| Compound | Space group | Functional | ΔE$_f$ [eV/atom] |
|---|---|---|---|
| CoGaNbO6 | Pna21, no. 33 | r2SCAN+U | -2.00 |